HSE06+D3 predicts that Ne in Fm-3m (at 4.5 GPa) has a calculated band gap of 15.55 eV. Experiment gives Ne (solid, Fm-3m) at ambient pressure a band gap of 21.4 eV (single crystal).

HSE06 gives HgIn4As4Se in R3m a calculated band gap of 0.28 eV.

r²SCAN gives UNi5Si3 in P4/mmm a calculated band gap of 0.00 eV.

HSE06 gives SnGe3Si6 in Imm2 a calculated band gap of 0.71 eV.

MS-B86bl predicts that PbSnTeSe in Pmm2 (-1.5% uniaxial strain along [100], other dimensions held) has a calculated band gap of 0.00 eV.

rev-vdW-DF2 predicts that Sc2CuGaO5 in P3m1 has a calculated band gap of 0.00 eV.

HSE06 gives W3Co2Al3 in P-62m a calculated band gap of 0.00 eV.

r²SCAN gives C24H12Cl4N4O2S8 in P-1 (at 1.5 GPa) a calculated band gap of 0.00 eV.